DFT results

1. ZnAl₂SiO₆ (space group P3̄m1, #164), 1.5 GPa: PBE+D3(BJ) electron band mass 0.44 m₀
2. ScAlO₃ (space group Cm, #8): LAK (remark: doubtful) electron band mass 1.65 m₀
3. MgHgZnTe₃ (space group C222, #21): PBEsol electron band mass 0.07 m₀
4. Sn2F3I (space group Cmcm), +0.5% uniaxial strain along [100]: PBEsol electron band mass 0.38 m₀
5. NaReO4 (space group I41/a), +2.4% biaxial strain in the (001) plane: WC electron band mass 3.48 m₀
6. PbCaSb₄O₁₂ (space group P3̄1m, #162): PBEsol electron band mass 0.39 m₀
7. Sn2GeSiO8 (space group Cmm2): mBJ electron band mass 0.30 m₀
8. ordered W₀.₅Mo₀.₅Se₁.₇₅Te₀.₂₅ (space group Pm, #6): SCAN electron band mass 0.71 m₀
9. Ga₂AlN₃ (space group P3m1, #156), +4.5% shear deformation between [11̄00] and [0001]: WC electron band mass 0.19 m₀
10. KLaTi₂O₆ (space group P4/mmm, #123): TPSS (remark: doubtful) electron band mass 0.61 m₀
11. HgBr (space group I4/mmm, #139), +1.12% shear deformation between [110] and [001]: rev-vdW-DF2 electron band mass 0.32 m₀
12. GeBi₂Sb₂Te₇ (space group P3m1, #156): LDA (remark: doubtful: the gap is so narrow that the bands may be inverted) electron band mass 0.10 m₀